| Formula | System | Method | Remark | Result |
|---|---|---|---|---|
| amorphous Ga-Zn-O with Ga:Zn = 1:5 | metal atom (of those within 4 Å) whose 1s level changes most at an O vacancy (charge +2) | HSE06 ΔSCF on r²SCAN geometries | not checked against measurements; a learned potential made the glass; some sites include a lasting rearrangement of the glass | 1-standard-deviation spread of the Ga 2p XPS chemical shift over the 4 sites at which that atom is gallium 0.38 eV; 1-standard-deviation spread of the Zn 2p XPS chemical shift over the 25 sites at which that atom is zinc 0.45 eV |
| amorphous Ga-Zn-O with Ga:Zn = 2:1 | metal atom (of those within 4 Å) whose 1s level changes most at an O vacancy (charge +2) | HSE06 ΔSCF on r²SCAN geometries | not checked against measurements; a learned potential made the glass; some sites include a lasting rearrangement of the glass | 1-standard-deviation spread of the Ga 2p XPS chemical shift over the 22 sites at which that atom is gallium 0.35 eV; 1-standard-deviation spread of the Zn 2p XPS chemical shift over the 12 sites at which that atom is zinc 0.44 eV |
| amorphous oxide with a metal composition of In:Ga:Zn = 1:2:1 | metal with a share of the trapped electrons at interstitial H (charge -1; with two electrons trapped on metals) | r²SCAN ΔSCF | not checked against measurements; a learned potential made the glass; some sites may ionize in a larger cell; most sites include a lasting rearrangement of the glass; most sites are probably less stable than at charge +1 | 1-standard-deviation spread of the Ga 2p XPS chemical shift over the 17 sites at which that atom is gallium 0.35 eV; 1-standard-deviation spread of the In 3d XPS chemical shift over the 27 sites at which that atom is indium 0.31 eV |
| amorphous oxide with a metal composition of In:Ga:Zn = 3:2:1 | metal atom (of those within 4 Å) whose 1s level changes most at an O vacancy (charge +2) | HSE06 ΔSCF on r²SCAN geometries | not checked against measurements; a learned potential made the glass; some sites include a lasting rearrangement of the glass | 1-standard-deviation spread of the Ga 2p XPS chemical shift over the 9 sites at which that atom is gallium 0.52 eV |
| amorphous In-Ga-O with In:Ga = 3:1 | metal with a share of the trapped electrons at interstitial H (charge -1; with two electrons trapped on metals) | r²SCAN ΔSCF | not checked against measurements; a learned potential made the glass; some sites may ionize in a larger cell; some sites aren't minima in HSE06; some sites include a lasting rearrangement of the glass; most sites are probably less stable than at charge +1 | 1-standard-deviation spread of the Ga 2p XPS chemical shift over the 8 sites at which that atom is gallium 0.25 eV |
| InGaZnO4 in a low-density amorphous state at 5.53 g/cm³ | nearest metal to an H on metal at an O vacancy holding one H (charge -1; with two electrons trapped on metals) | LAK ΔSCF on r²SCAN geometries | not checked against measurements; a learned potential made the glass; some sites may ionize in a larger cell; some sites aren't minima in HSE06; some sites include a lasting rearrangement of the glass; most sites are probably less stable than at charge +1 | 1-standard-deviation spread of the Ga 2p XPS chemical shift over the 15 sites at which that atom is gallium 0.35 eV |